Calculated properties

Crystal  Case  Method  Remark  d_max(W-F) within the adsorbate [Å]  W–O bond distance in the adsorbate [Å]
WOF4 adsorbed on Si-terminated tetragonal WSi2(112) precovered with 5.6 I per nm²  1.24 nm² cell  rev-vdW-DF2  the surface itself rearranges; the layer has a lower arrangement that the search missed; may include a further rebuilding of the surface  1.88  1.69